DFT results

triclinic GaAsSSe<sub>3</sub> (space group P1) / DFT-PBEsol / VRH shear modulus G: 12.20 GPa / E<sub>VRH</sub>: 30.54 GPa / polycrystalline Poisson's ratio ν (Hill average): 0.252 / v<sub>L</sub> (polycrystal): 2.844 km/s / polycrystalline shear wave velocity: 1.639 km/s
rhombohedral ordered Ta<sub>0.25</sub>Nb<sub>0.75</sub>Se<sub>2</sub> (space group R3m) / HSE06+D3(BJ) / cell volume per atom: 20 Å³ per atom